Calculated properties

CoPd2NiSi4 in #6, under biaxial strain of -3% in the (001) plane by DFT-PBEsol → density of electronic states g(E) within roughly 0.4 eV on either side of the Fermi level 0.282 states/eV per atom, E_strain 26.35 meV atom⁻¹, average in-plane normal stress (+ tensile, − compressive) -10.85 GPa
H4FeO2Br2 in #12, parallel spins by hybrid DFT (HSE06) → net magnetic moment μ 0.4 μ_B/atom
Sc3CoAg2 in #123, under biaxial strain of +2.25% in the (001) plane by MS0 → density of electronic states g(E) within roughly 0.2 eV on either side of the Fermi level 0.635 states/eV per atom, spin polarization around the Fermi energy 10.02 %, maximum local spin moment 1.398 Bohr magnetons
CN in #58, under 8 GPa pressure by DFT (LDA) → V/N 6 A^3/atom
Hf2MnPt9 in #139 by PET-OMat-S (machine-learned potential) (remark: not the ground state) → K_0 222 GPa
Au2CoSn in #225 by hybrid DFT (HSE06) (remark: not the ground state) → calculated band gap 0.0 eV
KRbNaHoF6 in #131 by hybrid DFT (HSE06) → maximum local spin moment 3.925 Bohr magnetons
MnAu6Ag2 in #12, (100) biaxial strain, ε_∥ = +2.4%, ε_⊥ = 0 by MGGAC → density of electronic states g(E) within roughly 0.2 eV on either side of the Fermi level 0.285 states/eV per atom, spin polarization around the Fermi energy 1.15 %, maximum local spin moment 4.333 Bohr magnetons
Cs2Cu2Cd2Se3S in #8 by vdW-DF-C09 → calculated smallest valence-to-conduction band gap at the same k-point 1.891 eV
Au4Ag2In3 in C2/m by DFT (r2SCAN) → minimum optical phonon frequency ω_min at the Γ point (imaginary modes negative) 31.53 1/cm
HfAuGa in P-62m, on the lattice of HfRhGa by AM05 → density of electronic states g(E) within roughly 0.2 eV on either side of the Fermi level 0.553 states/eV per atom
Pt4CuZn3 in #139 by DFT-PBEsol → density of electronic states g(E) within roughly 0.2 eV on either side of the Fermi level 0.273 states/eV per atom, G_Hill 69.92 GPa, Hill Young's modulus E_H 188.7 GPa, C11 290.6 GPa, C12 167.6 GPa, C13 185.5 GPa